Simulation summary

DFT-PBEsol run on YbSnWO6 (#99), P = 3 GPa finished: unit-cell edge length a = 3.844 Å, unit cell dimension c = 7.964 Å, theoretical density = 8.065 g/cm3, average nearest-neighbor distance = 1.971 Å, minimum first-shell distance around W = 1.850 Å, longest W bond length in the first coordination shell = 1.924 Å